Compound; Symmetry; Functional; Remark; Heat of formation [eV per atom]
ZrGe4SiN8; No. 160; LDA; doubtful: it includes the strain energy of another functional's geometry; -0.63
InScO3; P63/mmc; SevenNet-0 (machine-learned potential); -; -2.55